First-principles data

1. Ti₄Mo₂Tc₃ (P-3m1, No. 164): r2SCAN meta-GGA average formation energy E_f for a vacancy set 2.75 eV
2. B2 FeCo (Pm-3m, No. 221): r2SCAN meta-GGA average formation energy E_f for a vacancy set 2.02 eV
3. Nb₄Co₄GaGe₃ (P-43m, No. 215): r2SCAN meta-GGA average formation energy E_f for a vacancy set 2.13 eV
4. Sc4Zr2Cu8Be12Zn3 (I4/mmm): DFT-LDA average formation energy E_f for a vacancy set 1.84 eV
5. TiFeOs₂Al₂ (P-3m1, No. 164): r2SCAN meta-GGA average formation energy E_f for a vacancy set 2.14 eV
6. CoRu₂Si₃ (P2₁2₁2₁, No. 19): r2SCAN meta-GGA average formation energy E_f for a vacancy set 1.47 eV
7. TmLu₃Al₈ (P3m1, No. 156): r2SCAN meta-GGA average formation energy E_f for a vacancy set 1.79 eV
8. TiTa₃Si₂ (Cmmm, No. 65): r2SCAN meta-GGA average formation energy E_f for a vacancy set 2.84 eV
9. Ir₂Ga (Pm, No. 6): r2SCAN meta-GGA average formation energy E_f for a vacancy set 1.05 eV
10. Hf₂TaGe₂ (P4/mbm, No. 127): r2SCAN meta-GGA average formation energy E_f for a vacancy set 2.75 eV
11. BaPtAuSb₂ (P2₁/m, No. 11): r²SCAN+rVV10 average formation energy E_f for a vacancy set 1.16 eV
12. Pt2Mo-type VNi2 (Immm): r2SCAN meta-GGA average formation energy E_f for a vacancy set 2.11 eV
13. NdNiAl (P-62m, No. 189): r2SCAN meta-GGA average formation energy E_f for a vacancy set 1.18 eV
14. Ti₂NbTc₂ (R-3m, No. 166): r2SCAN meta-GGA average formation energy E_f for a vacancy set 3.10 eV
15. Y2Ta3Ge4 (P41212): r2SCAN meta-GGA average formation energy E_f for a vacancy set 2.40 eV
16. Sc₃MgCu₄ (Im-3m, No. 229): r2SCAN meta-GGA average formation energy E_f for a vacancy set 1.11 eV
17. ThGe (P63/mmc): r2SCAN meta-GGA average formation energy E_f for a vacancy set 2.99 eV
18. Y₂HfMo₂Ge₄ (P2₁/c, No. 14): r2SCAN meta-GGA average formation energy E_f for a vacancy set 2.24 eV
19. TiTa₃Co₈Ga₃Si (Pm-3m, No. 221): r2SCAN meta-GGA average formation energy E_f for a vacancy set 1.53 eV
20. LaYRu₄Si₄ (P4/mmm, No. 123): r2SCAN meta-GGA average formation energy E_f for a vacancy set 2.98 eV
21. BaPd2Zn9 (I41/amd): r2SCAN meta-GGA average formation energy E_f for a vacancy set 0.90 eV
22. Dy5Lu3Ir2Ga2 (F-43m): r2SCAN meta-GGA average formation energy E_f for a vacancy set 1.92 eV
23. MoReIr₂ (Pmm2, No. 25): r2SCAN meta-GGA average formation energy E_f for a vacancy set 3.31 eV
24. ZrSiSb (I4/mmm, No. 139): r2SCAN meta-GGA average formation energy E_f for a vacancy set 1.63 eV